DFT results

Compound & Symmetry & Method & Remark & Energy with respect to the hexagonal close-packed structure [meV per atom] \\
\hline
bcc rhenium & - & LDA & doubtful: it includes the strain energy of another functional's geometry & 339.0 \\
Ti & P6/mmm & MEAM (force field) & - & 60.98 \\